r²SCAN run on HfGe (space group No. 63) finished: net spin moment = 0.00 μ_B/atom
HSE06 with r²SCAN's spin-orbit shift run on 1L-BiTeCl/1L-PdS₂ finished: calculated bandgap of PdS₂ = 2.21 eV, calculated bandgap of BiTeCl = 1.54 eV